Calculated properties

Formula, System, Method, Remark, Result
gaseous SiF(OH)2, name: fluorodihydroxosilicon, binary-encounter-Bethe (BEB) theory on Hartree-Fock orbitals with an ωB97M-V threshold, not checked against measurements, Maxwell-averaged electron ionisation rate coefficient ⟨σv⟩ at Te = 2 eV 1.4e-16 m³/s; Maxwell-averaged electron ionisation rate coefficient ⟨σv⟩ at Te = 3 eV 9.7e-16 m³/s; Maxwell-averaged electron ionisation rate coefficient ⟨σv⟩ at Te = 5 eV 6.2e-15 m³/s; Maxwell-averaged electron ionisation rate coefficient ⟨σv⟩ at Te = 10 eV 3.6e-14 m³/s
decomposition of adsorbed Al(acac)I to adsorbed Al(acac) and an adsorbed iodine atom on the Al/Sc-terminated (111) surface of Al3Sc, acac: acetylacetonate, r2SCAN+rVV10//rev-vdW-DF2, the same calculation in rev-vdW-DF2 missed its lab check, forward activation barrier from the adsorbed reactant 0.37 eV
monoclinic As2Se3, "point defect Ti_{i}, chemical potentials referenced to the elemental phases", r2SCAN+rVV10 with HSE06 band edges, a lower state may be missing; not checked against measurements, defect formation enthalpy with the Fermi energy at midgap -1.05 eV; favoured charge state with the Fermi energy at the middle of the band gap 0.00 e
orthorhombic (Pca2_1) Hf0.5Zr0.5O2(111) ferroelectric capacitor with Ru(0001) electrodes at zero bias, "6 cation planes thick, ordered alloy, hcp Ru strained to fit the film, abrupt single-domain model, polarization counted from cubic fluorite, with Nb in place of all the outermost cations and 1/2 O added for each outermost cation at its top interface, polarized toward the top interface", RPBE on r2SCAN+rVV10 geometries, not checked against measurements; the film became distorted at an interface, "ΔΦBn (top interface, vs. stoichiometric interface) -0.21 eV"
"clean Si(001)-2×1, with one Sn atom in the nearest like top site that isn't bonded to the site", "reaction Si2H6(g) → Si2H5* + H* (dissociative adsorption) at the two atoms of one dimer (bare Si and bare Si), 2.36 nm² cell", rev-vdW-DF2//r2SCAN+rVV10, not checked against measurements, "adsorption energy prior to reaction, negative for binding -0.60 eV; reaction energy relative to the separated reactants -2.25 eV"
"p(2×1)-O/Mo(110) (0.5 ML, threefold hollow)", "C atom (bonded to H, 2 C and Hf; one of 5 alike) of intact adsorbed HfCp(NMe2)3, adsorbate coverage of 0.89 per nm²", PBEsol ΔSCF on r2SCAN+rVV10 geometries, "its lab check passed, but had no case like this; at best metastable, as a reacted form is lower; the hole is probably overscreened in this small cell; a charge-transfer final state, so the main line may lie higher", "C 1s BE (vs. EF, one-point calibration to experiment) 285.06 eV"
filled beta-Mn-type Pd2Mo3N, geometry optimized at the r²SCAN level, HSE06 + Boltzmann transport with a constant mean free path, the same calculation in r2SCAN missed its lab check; the mean Hall coefficient's sign depends on the scattering that is assumed, Hall carrier concentration nH at 295 K (from the magnitude of the mean RH) 0.529 ×10²² cm⁻³; Hall mobility at 295 K normalized to a 1 nm mean free path 2.25 cm²/(V s)
MoO(OH)/β-Mo2N(001) (mixed Mo/N termination), -, rev-vdW-DF2, -, shortest Mo-Mo bond length at the adsorbate/surface interface 2.61 angstrom; shortest O–Mo bond length between adsorbate and surface 2.04 angstrom; length of the longest Mo-O bond within the adsorbed species 2.02 angstrom; oxygen–hydrogen bond length in the adsorbate 0.97 angstrom